compound  space group  system  method  remark  result
perovskite SrRhO₃  No. 62  (121) surface plane  DFT (r2SCAN)  -  work function 5.2 eV
thallium barium niobium oxide (TlBa₂NbO₆)  No. 148  (011̄5) surface plane  DFT (r2SCAN)  -  surface formation energy 1.0 J m⁻²
sodium thorium arsenide (Na₂ThAs₂)  No. 164  -  r2SCAN+rVV10  -  average volume per atom 26 Å³/atom
KNb₃O₆(SeO₃)₂  No. 155  (0001) surface plane  DFT (r2SCAN)  -  surface formation energy 0.2 J m⁻²
Mg₆Ti₃O₅N₄  No. 164  -  DFT (r2SCAN)  -  average volume per atom 9 Å³/atom
Be₂GeO₄  No. 122  temperature: 300  Boltzmann equation in r2SCAN  -  Tr(κL)/3 (r2SCAN, T = 300 K) 49.2 W/mK; minimum over directions of the lattice thermal conductivity κl at room temperature from r2SCAN Boltzmann transport 48.53 W/mK; lattice thermal conductivity anisotropy ratio κ_max/κ_min at room temperature (BTE, r2SCAN) 1.02; average phonon linewidth-to-frequency ratio at room temperature from the Boltzmann transport equation with r2SCAN 0.40 %; ratio of coherence conductivity κc to total lattice thermal conductivity κL at room temperature (BTE with the r2SCAN functional) 1.00 %
HfGeTe  P4/nmm  -  r2SCAN+rVV10  -  shear modulus 42 GPa; Young's modulus 98 GPa
copper tantalum oxide (Cu₂Ta₄O₁₁)  No. 15  (101̄) surface plane  r2SCAN+U  -  surface formation energy 1.0 J m⁻²
RuPdAs6  Pn-3  -  a learned potential, at 300 K with vibrations, on a structure that the potential relaxed and DFT didn't  -  vibrationally corrected equilibrium volume at room temperature (machine learning interatomic potential) 19.24 Å³/atom
K2FeO4  Pnma  -  hybrid DFT (HSE06)  -  average volume per atom 17 Å³/atom
niobium dioxide (NbO₂)  No. 14  (011) surface plane  r2SCAN+rVV10  perhaps lowered by a distortion  surface formation energy 1.2 J m⁻²
barium gallate (BaGa₂O₄)  No. 162  (101̄1) surface plane  DFT (r2SCAN)  -  surface formation energy 1.0 J m⁻²
sodium chromium oxide (Na₇Cr₄O₈)  No. 164  wavelength: 633, thickness: 10  r2SCAN, for the best-conducting or the mean polarisation  -  lowest plasmon energy for the electric field along the most conductive direction or averaged over directions 2.07 eV; photon energy at which the imaginary part of the interband dielectric function reaches 1 (highest-conductivity polarization or polarization average) 0.63 eV
Ni-Be compound NiBe₅  No. 216  -  hybrid DFT (HSE06)  -  computed energy band gap 0.0 eV
K₅(O₂)Br₃  No. 123  -  hybrid DFT (HSE06)  -  computed minimum direct band gap 3.40 eV
mercury titanium molybdenum oxide (HgTiMoO₆)  No. 60  -  r2SCANh  -  computed energy band gap 2.9 eV